formula	system	theory	remark	result
m-ZrO₂ (111) slab in vacuum (P21/c, 6 cation layers)	clean surfaces, 2 Al substituting for Zr and 1 O vacancy per 49 Å² cell, dopants in the surface cation layer	LDA on r2SCAN+rVV10 geometries	not checked against measurements	solution energy relative to corundum and monoclinic ZrO₂ 0.768 eV per Al; E_vac offset change vs. undoped film (dopant-side face − far face) 0.24 eV
unsupported w-GaN(0001) film (P6_3mc, 7 cation layers)	2×2 lateral cell, 3 adsorbed OH⁻ on the positive polar face and 3 H⁺ on the negative one, 1 Al on Ga sites per 35 Å² in the first cation layer of the positive face	LDA on r2SCAN+rVV10 geometries	not checked against measurements	solution energy (taking up wurtzite AlN and giving off wurtzite GaN) -0.506 eV per Al
unsupported (100) thin film of β-phase (C2/m) Ga₂O₃ with a thickness of 6 cation layers	indexed on a 12.2 × 3.0 × 5.8 Å cell, 2×1 supercell, clean, 1 Al substituting for Ga per 35 Å² cell in the second cation layer	r2SCAN+rVV10	not checked against measurements	solution energy (taking up corundum and giving off β-Ga2O3) 0.113 eV per Al; E_vac offset change vs. undoped film (dopant-side face − far face) 0.00 eV
free-standing rutile (P42/mnm) GeO₂(110) slab with 6 cation layers	2×1 cell, bare, 2 Al_Ge + 1 V_O per 36 Å² cell, dopants in the second cation layer	LDA on r2SCAN+rVV10 geometries	not checked against measurements	solution energy (taking up corundum and giving off rutile GeO2) 0.693 eV per Al; E_vac offset change vs. undoped film (dopant-side face − far face) -2.02 eV